Compound & System & Functional & Remark & Result \\
\hline
the reaction SiFI* → SiI* + F* on Si-terminated PtSi(011) (axes b < a < c) & - & r²SCAN+rVV10//rev-vdW-DF2 & the same calculation in rev-vdW-DF2 missed its lab check & activation barrier from the adsorbed reactant 0.58 eV \\
elementary step SiBr₂I₂* + * → SiBr₂I* + I* on C54-TiSi₂(111) with Si termination & - & optB88-vdW//rev-vdW-DF2 & the same calculation in rev-vdW-DF2 missed its lab check & activation barrier from the adsorbed reactant 0.14 eV; energy of the transition state relative to the gas-phase reactant -0.63 eV \\
AlCl* dissociation to Al* and Cl* on the Ru(0001) surface & - & rev-vdW-DF2 & this method missed its lab check & activation barrier from the adsorbed reactant 0.56 eV; energy of the transition state relative to the gas-phase reactant -2.50 eV \\
the reaction CH3CH(CH3)NCHCHNH* → CH3CH(CH3)NCHCHN* + H* on Ni/Si-terminated NiSi(111) & - & RPBE//rev-vdW-DF2 & the surface itself rearranges & activation barrier from the adsorbed reactant 1.11 eV \\
surface decomposition of CH₃CH₂CH₂CH₂* to CH₃CH₂CH₂CH* + H* on the Si termination of NbSi₂(101̄2) & - & optB88-vdW//rev-vdW-DF2 & the same calculation in rev-vdW-DF2 missed its lab check; the barrier may be too low, as DFT didn't follow the whole path & activation barrier from the adsorbed reactant 0.92 eV \\
the reaction CH3NCH2* → CH2NCH2* + H* on N/Ti-terminated TiN(100) & - & rev-vdW-DF2 & this method missed its lab check & activation barrier from the adsorbed reactant 0.94 eV; energy of the transition state relative to the gas-phase reactant -0.10 eV \\
surface dissociation step H₂(ad) → 2 H(ad) on rhodium(111) & - & RPBE//rev-vdW-DF2 & it probably has a faster way to split & activation barrier from the adsorbed reactant 0.03 eV; energy of the transition state relative to the gas-phase reactant -0.19 eV \\
the reaction Ir(EtCp)(chd)* → Ir(cyclo[CH2CHCHCHCHCH])(EtCp)* + H* on Ir(111) & chd: 1,3-cyclohexadiene & rev-vdW-DF2 & this method missed its lab check & activation barrier from the adsorbed reactant 0.52 eV; energy of the transition state relative to the gas-phase reactant -0.77 eV \\
surface reaction Si₂H₆(ad) → 2 SiH₃(ad) on the Si-terminated (011) face of IrSi (lattice constants b < a < c) & - & rev-vdW-DF2 & this method missed its lab check; it probably has a faster way to split; only an estimate, as no saddle converged; further bonds break past the saddle & activation barrier from the adsorbed reactant 0.60 eV; energy of the transition state relative to the gas-phase reactant 0.15 eV \\
the reaction CH3N(C)CH2CN(CH2)CH3* → CH3N(C)CH2CN(CH)CH3* + H* on Ni(111) & - & optB88-vdW//rev-vdW-DF2 & the same calculation in rev-vdW-DF2 missed its lab check & activation barrier from the adsorbed reactant 0.67 eV \\
fragmentation of a C6 chain adsorbed on Si-terminated CoSi₂(111) into surface-bound CCCC and C2 & chain-C6: a chain of bare carbon atoms & RPBE//rev-vdW-DF2 & the surface itself rearranges & activation barrier from the adsorbed reactant 1.01 eV \\
surface reaction CH₃NH₂_ads → CH₃_ads + NH₂_ads on TaSi₂(101̄2), Si termination & - & r²SCAN+rVV10//rev-vdW-DF2 & the same calculation in rev-vdW-DF2 missed its lab check & activation barrier from the adsorbed reactant 1.62 eV; energy of the transition state relative to the gas-phase reactant 0.49 eV \\